Calculated properties

compound	symmetry	theory	formation energy from the elements [eV per atom]	measured
PbSe (lead selenide)	P63/mmc	rev-vdW-DF2	-0.42	PbSe (Fm-3m): formation enthalpy = -102.9 kJ/mol (298 K)